An O atom (bonded to 2 In and 1 Zn; 3.13 Å from the defect) at an O vacancy holding one H (charge -1; as H on metal; the missing O was bonded to 2 In and 1 Zn; nearest metals In at 1.4 Å, In at 2.4 Å, Zn at 2.6 Å, Ga at 3.1 Å and In at 3.7 Å) in a-InGaZnO<sub>4</sub> at a low density of 4.75 g/cm³ was studied in DFT (r2SCAN) (remark: such values missed their lab check; a learned potential made the glass; metals trap two of the electrons, and in HSE06 such forms are almost never as stable as charge +1), where its C_Q(¹⁷O) equals 4.33 MHz and its quadrupolar asymmetry equals 0.43.